Simulation summary

Compound, Symmetry, Case, Method, Overpotential for water oxidation to O₂ [V], Reaction free energy of the OH* → O* step [eV], Gibbs free energy of OH adsorption [eV]
alpha-MnO₂, -, "face: (1 0 0), u: Mn 0", r2SCAN+U with 0 eV on Mn, 0.87, 2.10, 0.98
Mn₉Zn₃O₁₆, "P-4m2, tetragonal", face: (0 0 1), r2SCAN+U, 0.75, 1.98, 1.25
α-MoMnO₄, -, u: Mn 0, r2SCAN+U with 0 eV on Mn, 0.70, 1.93, 0.91